DFT results

NbTaN2 [P-3m1] by MACE-MPA-0 (machine-learned potential) => softest optical mode frequency at q = 0 (negative if unstable) 92.54 cm-1
HfTe2 [P-3m1] by r²SCAN+rVV10 => softest optical mode frequency at q = 0 (negative if unstable) 94.43 cm-1
SnO, isolated sheet, under an in-plane biaxial strain of +4% by SevenNet-0 (machine-learned potential) => softest optical mode frequency at q = 0 (negative if unstable) 93.98 cm-1
InAuSe2 [P3m1] by PET-MAD-S 1.6 (machine-learned potential) => softest optical mode frequency at q = 0 (negative if unstable) 27.22 cm-1